Formula & Case & Method & d_avg of the bonds involved in the stretching mode [angstrom] & Axial component of the bond's Cartesian interatomic force constant [eV/Å²] & Relative contribution of the named vibration to the band [%] \\
\hline
hydroxylated (101) face of α-cristobalite SiO2 with 4.9 OH nm⁻² present as single silanols & band of the Si-O stretch of OH bonded to Si (mixed with the bend of OH bonded to Si; motion of the slab's own bonds; 6 modes per cell) at the reacting site before the step O-H* + Mo(NtBu)2(NMe2)2 → O-Mo(NtBu)2(NMe2)* + HNMe2, cell covering 1.6 square nanometres & r2SCAN+rVV10 & 1.630 & 26.3 & 54 \\